First-principles data

DFT (r2SCAN) predicts that orthorhombic NiPt3 (Pmmm, No. 47) has a d ln M/d ln V of 0.90 and a bulk modulus of 248 GPa.

DFT (r2SCAN) gives tetragonal Y5Zn2Al (I4/mcm, No. 140) a d ln M/d ln V of 0.32 and a bulk modulus of 54.8 GPa.